Calculated properties

Calculations on W at the Ta position in tantalum digermanide in No. 153 (1 in every 9 substituted) with PBEsol yield a D(E) averaged from about 0.4 eV below to about 0.4 eV above E_F of 0.324 states/eV per atom.
Calculations on a neutral Mg vacancy (site 3 of 3) in Mg5In in Cmmm (36-atom cell) with HSE06 yield a D(E) averaged from about 0.4 eV below to about 0.4 eV above E_F of 0.393 states/eV per atom.
With r²SCAN, we obtain for NbVMo₂F₁₂ in No. 139 (remark: not the ground state; doubtful: two programs disagree under PBEsol) a D(E) averaged from about 0.4 eV below to about 0.4 eV above E_F of 0.303 states/eV per atom, a degree of spin polarisation around E_F of -10.79 % and a maximum spin magnetic moment on a single atom of 2.537 μB.
Calculations on Hf at the Zr position (14-fold site) in Zr₃AlN in No. 63 (Hf doping level: 16.7%) with r2SCAN+SOC yield a D(E) averaged from about 0.4 eV below to about 0.4 eV above E_F of 0.533 states/eV per atom.
Calculations on H at the O position (site 1 of 4) in ordered Hf₀.₅Ti₀.₅WO₄ in No. 35 (H doping level: 12.5%) with PBEsol yield a D(E) averaged from about 0.4 eV below to about 0.4 eV above E_F of 0.387 states/eV per atom.
With HSE06, we obtain for Ti₅In₂As in No. 69 a D(E) averaged from about 0.4 eV below to about 0.4 eV above E_F of 0.579 states/eV per atom.
With PBEsol, we obtain for CrAlB in No. 10 a D(E) averaged from about 0.4 eV below to about 0.4 eV above E_F of 0.593 states/eV per atom.
Calculations on YSi2 in P6/mmm with OFR2 yield a D(E) averaged from about 0.4 eV below to about 0.4 eV above E_F of 0.524 states/eV per atom.
Calculations on Cd at the Zn position in Mg₅Zn in No. 47 (1 in every 12 substituted) with HSE12s yield a D(E) averaged from about 0.4 eV below to about 0.4 eV above E_F of 0.348 states/eV per atom.
With PBEsol+SOC, we obtain for Pt₁₀NiPd in No. 8 (remark: doubtful) a D(E) averaged from about 0.4 eV below to about 0.4 eV above E_F of 1.543 states/eV per atom, a maximum spin magnetic moment on a single atom of 0.680 μB and a magnitude of the largest atomic orbital magnetic moment of 0.026 μB.
With AM05, we obtain for Ag at the Ru position in RuCuAl₄ in No. 139 (1 in every 4 substituted) a D(E) averaged from about 0.4 eV below to about 0.4 eV above E_F of 0.402 states/eV per atom.
With HSE06, we obtain for a neutral Nb self-interstitial in Nb₂CSe₂ in No. 164 (35-site supercell) a D(E) averaged from about 0.4 eV below to about 0.4 eV above E_F of 0.348 states/eV per atom.